DFT results

Within r2SCAN+U+rVV10, ScSiF7 (Imma) is found to have a density of 2.93 g/cc.
Ag11Mg11Fe3AlO3F39 (P1) was studied in r2SCAN, where its density equals 4.96 g/cc, its E_compound − E_competing phases equals 25 meV atom⁻¹ and its E_coh equals 4.36 eV/atom.